- monoclinic strontium calcium sulfide (SrCa4S5) (C2/m), (100) surface, 5.8 Å film: r2SCAN electron affinity 3.01 eV
- orthorhombic yttrium scandium aluminum oxide (YScAl2O6) (Pmn21): PBEsol static permittivity 18.1